SnAuLa [P6$_{3}$mc, no. 186], +2% isotropic strain within the (0001) plane | DFT (LDA) | calculated energy band gap 0.00 eV
SnKS$_{3}$ [P$\bar{1}$, no. 2], -1.5% isotropic strain within the (001) plane | DFT (r2SCAN) | calculated minimum direct energy gap 1.969 eV